Crystal & System & Functional & Remark & Result \\
\hline
a-InGaZnO$_{4}$ cooled at a rate of 270 × 10¹² K/s & In atom (bonded to 6 O; 3.59 Å from the defect) at interstitial H (charge -1; as H on metal; nearest metals Zn at 1.6 Å, In at 1.8 Å, Ga at 2.5 Å, Zn at 3.0 Å and In at 3.2 Å) & HSE06 on r²SCAN geometries & such values missed their lab check, which had only other elements; a learned potential made the glass; usually not the lowest form at this charge & ¹¹⁵In nuclear quadrupole coupling constant (C_Q) -264 MHz \\
amorphous In-Ga-Zn-O (In:Ga:Zn = 10:1:1) & In atom (bonded to 6 O; 3.53 Å from the defect) at an O vacancy (charge +2; the missing O was bonded to 3 In; nearest metals In at 1.9 Å, In at 2.2 Å, In at 2.6 Å, In at 3.5 Å and In at 3.7 Å) & LAK on r²SCAN geometries & such values missed their lab check, which had only other elements; a learned potential made the glass; the structure isn't a minimum in HSE06; includes a lasting rearrangement of the glass & ¹¹⁵In nuclear quadrupole coupling constant (C_Q) -204 MHz \\
amorphous In-Ga-Zn-O (In:Ga:Zn = 3:1:2) & In atom (bonded to 6 O at 2.10 to 2.25 Å), pristine structure from quench run 1 & HSE06 on r²SCAN geometries & such values missed their lab check, which had only other elements; a learned potential made the glass; the sign means little, as η is near 1 & ¹¹⁵In nuclear quadrupole coupling constant (C_Q) 155 MHz \\
amorphous In-Ga-Zn-O (In:Ga:Zn = 2:1:1) & In atom (bonded to 5 O at 2.07 to 2.48 Å), pristine structure from quench run 6 & r²SCAN with semicore states & such values missed their lab check, which had only other elements; a learned potential made the glass; the sign means little, as η is near 1 & ¹¹⁵In nuclear quadrupole coupling constant (C_Q) 248 MHz \\
In$_{2}$O$_{3}$ (amorphous) & In atom (bonded to 5 O; 2.82 Å from the defect) at interstitial H (charge -1; as H on metal; nearest metals In at 2.0 Å, In at 2.0 Å, In at 2.6 Å, In at 2.8 Å and In at 3.4 Å) & LAK on r²SCAN geometries & such values missed their lab check, which had only other elements; a learned potential made the glass; usually not the lowest form at this charge & ¹¹⁵In nuclear quadrupole coupling constant (C_Q) -291 MHz \\
amorphous In-Ga oxide (In:Ga = 3:1) & In atom (bonded to 6 O; 3.83 Å from the defect) at an O vacancy holding two H (charge 0; as two H on metals; the missing O was bonded to 2 In and 2 Ga; nearest metals Ga at 2.1 Å, In at 2.1 Å, Ga at 2.2 Å, In at 2.5 Å and Ga at 3.3 Å) & HSE06 on r²SCAN geometries & such values missed their lab check, which had only other elements; a learned potential made the glass & ¹¹⁵In nuclear quadrupole coupling constant (C_Q) -46 MHz \\
amorphous In-Ga-Zn-O (In:Ga:Zn = 3:1:1) & In atom (bonded to 5 O; 3.15 Å from the defect) at interstitial H (charge +1; as a hydroxyl; nearest metals In at 2.6 Å, In at 2.6 Å, In at 2.8 Å, In at 2.9 Å and In at 3.1 Å) & LAK on r²SCAN geometries & such values missed their lab check, which had only other elements; a learned potential made the glass & ¹¹⁵In nuclear quadrupole coupling constant (C_Q) -310 MHz \\
amorphous In-Ga-Zn-O (In:Ga:Zn = 4:2:3) & In atom (bonded to 6 O; 2.65 Å from the defect) at an O vacancy (charge +2; the missing O was bonded to 2 In, 1 Ga and 1 Zn; nearest metals Zn at 2.0 Å, In at 2.2 Å, Ga at 2.3 Å, In at 2.6 Å and Zn at 3.1 Å) & r2SCAN meta-GGA & such values missed their lab check, which had only other elements; a learned potential made the glass & ¹¹⁵In nuclear quadrupole coupling constant (C_Q) 138 MHz; quadrupolar asymmetry parameter η$_{Q}$ 0.27 \\
a-In-Ga-O (cation ratio In:Ga = 2:1) & In atom (bonded to 5 O; 3.39 Å from the defect) at an O vacancy (charge 0; the missing O was bonded to 2 In and 1 Ga; nearest metals In at 1.7 Å, In at 1.7 Å, Ga at 2.6 Å, Ga at 3.1 Å and Ga at 3.3 Å) & r2SCAN meta-GGA & such values missed their lab check, which had only other elements; a learned potential made the glass; it may ionize in a larger cell & ¹¹⁵In nuclear quadrupole coupling constant (C_Q) 303 MHz; quadrupolar asymmetry parameter η$_{Q}$ 0.15 \\